r²SCAN molecular dynamics run on initially clean asymmetric-dimer Si(100)-p(2×2) with HCl added to a coverage of 3.4 × 10¹⁴ cm⁻², recoil ejection of H from the surface, one trajectory with 3.722 eV imparted along the outward normal to H lying 0.52 Å below the uppermost atom and held to the surface by 1 H-Si bond, 1.18 nm² surface cell at 0 K finished: atomic-sphere-projected spin magnetic moment of the hydrogen at 2.13 fs into the trajectory = 0.00 μB, atomic-sphere-projected spin magnetic moment of the hydrogen at 4.94 fs into the trajectory = 0.00 μB, atomic-sphere-projected spin magnetic moment of the hydrogen at 9.17 fs into the trajectory = 0.33 μB, atomic-sphere-projected spin magnetic moment of the hydrogen at 15.22 fs into the trajectory = 0.36 μB